First-principles data

hybrid DFT (HSE06) gives HgSe3Zn2 (Imm2, no. 44) a computed band gap of 1.3 eV.

hybrid DFT (HSE06) gives C4Si19 (P-43n, no. 218) a computed minimum vertical gap between the valence and conduction bands of 1.55 eV.

a learned potential, harmonic, on a structure that the potential relaxed and DFT didn't predicts that C4OScZr4 (I4/m, no. 87) (element: O) has a lowest Γ-point optical phonon frequency from a machine-learned potential (negative if imaginary) of 207 1/cm, an ω_max(Γ) (MLIP, no LO-TO splitting) of 642 1/cm, a lowest phonon frequency at cell-doubling wavevectors from a machine-learning potential (negative if imaginary) of 122 1/cm, a largest imaginary phonon frequency from a machine-learning potential (given as negative, 0 if none) of 0 1/cm, a phonon ω_max (MLIP) of 677 1/cm and a ⟨ω_ph⟩ (ML potential) of 375 1/cm.

HSE06, on the structure from r2SCAN predicts that La3BeTiS7 (P63) has an electronic contribution to the relative permittivity at the HSE06 level of 6.49.